Task: estimate the HSE06 result for the point defect Sr_Ca in Ca2CoTeO6 (P2_1/c) (1 in 8) (remark: doubtful: it includes the strain energy of another functional's geometry).
Answer: substitution energy 0.29 eV

Q: What does r2SCAN give for the point defect S_As in KLi2As (R-3m) (1 in 16) (remark: doubtful)?
A: The substitution energy is -0.52 eV.

Q: What does r²SCAN+rVV10 give for the point defect Bi_Mn in cubic caesium manganese chloride (1 in 8) (remark: doubtful)?
A: The substitution energy is 3.73 eV.

Q: What does r2SCAN give for the point defect Mo_Ti (site 3 of 3) in Ti3PtSi4 (Pm) (1 in 12)?
A: The substitution energy is 1.01 eV.

Q: What does r2SCAN give for the point defect Pt_Ru in RuNi7 (Fm-3m) (1 in 4)?
A: The substitution energy is -0.72 eV.

Q: What does r²SCAN+D3(BJ) give for the point defect Bi_Se in AgSe2NbO7 (Cmcm) (1 in 8)?
A: The substitution energy is -0.84 eV.

Q: What does r²SCAN+SOC give for the point defect Ge_Au in face-centered cubic gold (1 in 27) (remark: doubtful: it includes the strain energy of another functional's geometry)?
A: The substitution energy is 0.47 eV.

Q: What does PBEsol give for the point defect Li_Cu in CuAl7 (P4/mmm) (1 in 4)?
A: The substitution energy is -0.05 eV.

Q: What does LDA give for the point defect Pb_Sn (next to 4 Ge) in Sn2Ge9Si (Cm) (1 in 4) (remark: doubtful: it includes the strain energy of another functional's geometry)?
A: The substitution energy is 0.70 eV.

Task: estimate the PBEsol result for the point defect C_B in Cr2NiB2 (P4/mbm) (1 in 16).
Answer: substitution energy 1.29 eV

Task: estimate the r²SCAN+SOC result for the point defect As_Sb in Nb5Ge2Sb (Fmmm) (1 in 4).
Answer: substitution energy -0.78 eV

Task: estimate the vdW-DF-C09 result for the point defect Se_Bi in Bi2Si3O9 (P6_3/m) (1 in 4) (remark: doubtful: it includes the strain energy of another functional's geometry).
Answer: substitution energy 5.40 eV

Q: What does HSE06 give for the point defect Pd_Cu (site 3 of 3) in Cu2C3S3 (P-1) (1 in 8) (remark: doubtful: it relaxed to a cell whose proportions differ from the given one's by over 8%)?
A: The substitution energy is -0.26 eV.

Q: What does r²SCAN+D3(BJ) give for the point defect Sb_Ca in CaCu3O4 (Cmmm) (1 in 4)?
A: The substitution energy is 5.48 eV.

Q: What does r2SCAN give for the point defect Nb_Ta in tantalum(V) oxide (Cmmm) (1 in 8)?
A: The substitution energy is 0.62 eV.

Task: estimate the MACE-MPA-0 (machine-learned potential) result for the point defect Li_Ag in Ca4Ag2ZnGa (R-3m) (1 in 8).
Answer: substitution energy 0.50 eV

Q: What does PBEsol give for the point defect Cd_Au in BaCa2Au2 (I4/mmm) (1 in 10)?
A: The substitution energy is 1.07 eV.

Q: What does r²SCAN+D3(BJ)-ATM give for the point defect Sb_Mg in Li2CaMgCl6 (R3) (1 in 4)?
A: The substitution energy is 5.50 eV.

Q: What does HSE06+D3(BJ) give for the point defect Na_Hf in 1T-hafnium(IV) telluride (1 in 9)?
A: The substitution energy is 2.99 eV.

Q: What does PET-OMat-S (machine-learned potential) give for substitutional vanadium on the nickel site in CuAl2-type Ta2Ni (I4/mcm) (1 in 8)?
A: The substitution energy is 1.53 eV.

Q: What does HSE06+D3(BJ) give for Br substituting for Se (site 6 of 9) in Ti2Sn3SSe9 (P1) (1 in 18)?
A: The substitution energy is -0.96 eV.

Q: What does SOGGA11 give for the point defect Cd_Sn in ilmenite-type zinc tin trioxide (1 in 8) (remark: doubtful: it includes the strain energy of another functional's geometry)?
A: The substitution energy is 5.43 eV.

Task: estimate the r2SCAN result for the point defect Zn_Ag in BaCaAg2As2 (P-3m1) (1 in 8).
Answer: substitution energy 0.48 eV

Task: estimate the BEEF-vdW result for the point defect C_S in 2H-niobium(IV) sulfide (P6_3/mmc) (1 in 16) (remark: doubtful: it includes the strain energy of another functional's geometry).
Answer: substitution energy 2.51 eV